HSE06 hybrid DFT run on Hf3N (space group P6322) finished: D(E) averaged from about 0.4 eV below to about 0.4 eV above EF = 0.276 states/eV per atom
HSEsol run on Pt8V (space group I4/mmm), (110) slab, thickness t = 5.9 Å (remark: doubtful: it includes the strain energy of another functional's geometry) finished: E_surf = 2.10 J/m²
r2SCAN+rVV10 run on SiTaTe (space group P4/nmm), 2D sheet, 3-layer finished: work function Φ = 4.30 eV
HSE06 hybrid DFT run on MnO2 (space group I4/m), (110) surface, 13.7 Å film (remark: not the ground state) finished: ionization potential (IP) = 8.52 eV
DFT (PBEsol) run on FrNa2S4Sb (space group I-42m) finished: ΔHf = -0.82 eV/atom
HISS run on Mg2S2SeZn (space group Cmc21), (100) slab, thickness t = 11.9 Å (remark: doubtful: it includes the strain energy of another functional's geometry) finished: E_surf = 0.61 J/m²
WC run on Ag3Au2Y3 (space group P-62m), (10-10) slab, thickness t = 12.8 Å finished: work function Φ = 3.02 eV
r2SCAN meta-GGA run on Ba2LaO6Ta (space group R-3), point defect Pt(Ta), 1 of 4 replaced finished: unit-cell parameter a = 6.131 Å, cell parameter along the c axis = 14.81 Å, ⟨dNN⟩ (dopant site, 6-fold coordination) = 1.985 Å, relative change in mean atomic volume = -0.765 %
DFT (PBEsol) run on C5Ta3Ti2 (space group R-3m), neutral point defect Vac(C) (next to 3 Ta and 3 Ti), relative to the pure elements, supercell of 40 atoms finished: formation enthalpy = 0.80 eV
SevenNet-l3i5 (machine-learned potential) run on La6GeTe3S2 (space group C2/m), (010) surface, 6.4 Å film finished: E_surf = 0.58 J/m²
r2SCAN meta-GGA run on YRuZn2 (space group I4/mmm) finished: volume = 16.7 Å³/atom
r2SCAN meta-GGA run on BiCa2Pd3 (space group R-3m) finished: D(E) averaged from about 0.4 eV below to about 0.4 eV above EF = 0.434 states/eV per atom
r2SCAN0 run on ordered ZnSe0.125Te0.875 (space group P3m1), neutral point defect Vac(Te) (site 2 of 7), calculated in a cell of 48 atoms finished: calculated widest gap in the density of states around EF = 2.504 eV, calculated ε(lowest unoccupied) − ε(highest occupied) = 2.504 eV
r2SCAN meta-GGA run on Ca6O5F (space group C2/m), (010) surface, 15.2 Å film finished: E_surf = 1.17 J/m²
DFT (PBEsol) run on AsRhZr (space group Pnma), (010) slab, thickness t = 3.9 Å finished: calculated Eg = 0.00 eV
LDA+U+SOC run on AuCoO2 (space group R-3m) finished: calculated minimum direct energy gap = 1.217 eV
BEEF-vdW run on P2Pd5Sr2 (space group P4/mmm), neutral point defect Vac(Sr) (16-fold site), relative to the pure elements, supercell of 36 atoms (remark: doubtful: it includes the strain energy of another functional's geometry) finished: formation enthalpy = 3.10 eV
r2SCAN+rVV10 run on As2Ba4ClI (space group P2/m), neutral point defect As(i), calculated in a cell of 32 atoms finished: net magnetic moment of the simulation cell (spin only) = 1 μ_B, maximum site-projected spin moment = 0.263 μ_B
MS-B86bl run on HfN3Y2 (space group P-3m1), neutral point defect Vac(N) (next to 3 Hf and 3 Y), calculated in a cell of 24 atoms finished: D(E) averaged from about 0.4 eV below to about 0.4 eV above EF = 0.224 states/eV per atom
r2SCAN meta-GGA run on CoPt2Ni3 (space group Cm), (010) surface, 6.6 Å film finished: magnetic moment = 0.95 Bohr magnetons per atom
r2SCAN+SOC run on AuCa2Pt (space group Amm2), (010) slab, thickness t = 7.8 Å finished: calculated Eg = 0.00 eV
DFT-LDA run on half-Heusler RuSbZr, (110) slab, thickness t = 15.5 Å (remark: doubtful: it includes the strain energy of another functional's geometry) finished: E_surf = 1.70 J/m²
LDA+U run on Ca2O3Zn (space group Immm) (remark: without LO-TO splitting) finished: highest Γ-point phonon frequency = 482 cm⁻¹
r2SCAN meta-GGA run on LaMgSn (space group P63/mmc), point defect Bi(Sn), 1 of 12 replaced finished: substitution energy = -0.13 eV
MACE-MPA-0 (machine-learned potential) run on CoIrTi (space group Imma) finished: ΔHf = -0.47 eV/atom
HSE06 hybrid DFT run on SbSc2Se (space group Pnma), (001) slab, thickness t = 6.7 Å (remark: doubtful: it includes the strain energy of another functional's geometry) finished: E_surf = 1.32 J/m²
HSE06 hybrid DFT run on MgN4W2Zn (space group Imm2) (remark: doubtful: it includes the strain energy of another functional's geometry) finished: energy relative to the composition-weighted average of MgWN2 and ZnWN2 in their P63/mmc forms = -2.441 meV per atom
r2SCAN+rVV10 run on MoRhCo2 (space group P3m1), (11-20) surface, 5.3 Å film finished: D(E) averaged from about 0.2 eV below to about 0.2 eV above EF = 0.929 states/eV per atom, spin polarisation near the Fermi level = -28.92 %, maximum site-projected spin moment = 2.160 μ_B
BLYP run on CoGa4IrSc2 (space group Amm2), (010) slab, thickness t = 4.1 Å finished: work function Φ = 3.68 eV
r2SCAN meta-GGA run on In2NNi6 (space group Fm-3m), (111) slab, thickness t = 8.7 Å finished: work function Φ = 4.82 eV
HSE06 hybrid DFT run on Rh2Sr (space group P63/mmc), (10-10) slab, thickness t = 9.3 Å (remark: doubtful: it includes the strain energy of another functional's geometry) finished: E_surf = 1.04 J/m²
HSE06 hybrid DFT run on Hf2CoAl3 (space group P63/mmc), neutral Al-on-Hf antisite, 36-atom cell, from the pure elements (remark: doubtful: it includes the strain energy of another functional's geometry) finished: formation enthalpy = 1.03 eV